DFT results

SnS2, 2D sheet, uniaxially strained by +4% along a shortest lattice vector by DFT (PBEsol) -> IP 6.8 eV
SnSSe, sheet by DFT (PBE) (remark: doubtful) -> IP 6.3 eV
MoS2, 2D sheet by DFT (LDA) -> IP 6.2 eV
HfNBr, 2D sheet by PBE0@PBE -> IP 7.1 eV
AlS, sheet, on the lattice of GaS by optB88-vdW -> IP 6.2 eV
InTe, sheet by r²SCAN+D4 -> IP 5.7 eV
Ga2SeS, 2D sheet by DFT (PBE) (remark: doubtful) -> IP 6.1 eV
PtSSe, sheet by rSCAN (remark: doubtful) -> IP 6.7 eV
CrPS4, 2D sheet by DFT (PBE) -> IP 5.7 eV
MoCrO6, 2D sheet by LDA+U (remark: doubtful) -> IP 8.7 eV
HgZnCl4, sheet, +3% uniaxial strain in its plane, at right angles to a shortest lattice vector, other dimensions held by HSE06@PBE -> IP 8.5 eV
SnPbO2, 2D sheet, uniaxially strained by +0.75% along a shortest lattice vector by revPBE (remark: doubtful) -> IP 5.4 eV
GeSb2Te4, sheet, +4% uniaxial strain along a shortest lattice vector, other dimensions held by DFT (PBE) (remark: doubtful) -> IP 4.7 eV
CuInP2Se6, sheet by DFT (PBEsol) -> IP 5.0 eV
BiSnSbSe4, 2D sheet by DFT (r2SCAN) (remark: doubtful) -> IP 5.7 eV
ZrS2, 2D sheet, uniaxially strained by +0.75% along a shortest lattice vector by DFT (LDA) -> IP 6.5 eV
ZrSe2, 2D sheet, uniaxially strained in-plane by +6%, normal to a shortest lattice vector, remaining dimensions unchanged by DFT (PBE) -> IP 5.6 eV
MoO2Br2, 2D sheet, under an in-plane biaxial strain of +1% by HSE06@PBE -> IP 7.8 eV
GeInSbSe4, sheet by rev-vdW-DF2 -> IP 5.7 eV
MoWO6, 2D sheet, under an in-plane biaxial strain of -1.5% by DFT (r2SCAN) (remark: doubtful) -> IP 8.2 eV
Al2SeS, 2D sheet, under an in-plane biaxial strain of +6% by revPBE -> IP 5.5 eV
Ge2SSe, 2D sheet, uniaxially strained in-plane by +2%, normal to a shortest lattice vector by HSE06@PBE -> IP 4.5 eV
Ba3ICl5, sheet by RPBE (remark: doubtful) -> IP 6.8 eV
HfSSe, 2D sheet, uniaxially strained by -1.6% along a shortest lattice vector by hybrid DFT (HSE06) -> IP 6.1 eV